{"formula": "an O vacancy near the interface of amorphous ZrO2 on amorphous Al2O3", "case": "3.0 Å into the amorphous Al2O3 from interface 1, at a site bonded to 3 Al", "xc": "HISS", "remark": "one site in one model; a metastable level in HSE06; the glass itself may hold the carrier; not converged with the cell's size; a lower structure may be missing; the same calculation in HSE06 missed its lab check", "(+2/+1) charge transition level above the VBM of amorphous ZrO₂ [eV]": 5.46}